First-principles data

According to optB88-vdW on rev-vdW-DF2 geometries, an ordered monolayer of the alkyne C14H26 (R-C≡CH → RCC* + ½ H2, R = dodecyl) on uncoated RuAl(110) substrate (remark: this kind of calculation missed its lab check; r2SCAN+rVV10's magnetism here may be an artefact) has an optimal packing density among 3.19, 3.99 and 5.32 (lowest energy per molecule) of 3.99 molecules/nm².